DFT results

pristine TiN(100) against an amorphous SiO2 surface carrying 4.1 OH groups per nm², initial uptake of (1-ethyl-1,4-cyclohexadiene)(ethylbenzene)ruthenium after the inhibitor acetic acid (100 Pa; a layer with a one-molecule gap in each cell wherever it stays), partial pressure of the precursor: 10 Pa by transition-state theory on r2SCAN+rVV10 (no better than guessing on published processes) (remark: this method missed its lab check on sticking probabilities; first steps on ideal surfaces, not a film's selectivity; one patch of a glass that a learned potential made; the limits are for a further step that takes 1 s or no time; the reference surface relaxed to a lower form; the slab has a lower form; this approach missed its lab check on selectivity; uptake on SiO2 is rough; uptake on TiN(100) is rough) => lower bound of log10 of the TiN(100)-to-SiO2 uptake-rate ratio at 150 °C -11.6, lower bound of log10 of the TiN(100)-to-SiO2 uptake-rate ratio at 250 °C -9.2, upper bound of the log10 uptake-rate ratio of TiN(100) to SiO2 at 150 °C -7.0, upper bound of the log10 uptake-rate ratio of TiN(100) to SiO2 at 250 °C -2.8